Simulation summary

[r²SCAN] InCa₂PN₄ (Pmn2₁): mean atomic volume = 14.3 Å³/atom
[r²SCAN] AlGa₅Sb₆ (Pmm2): mean atomic volume = 28.9 Å³/atom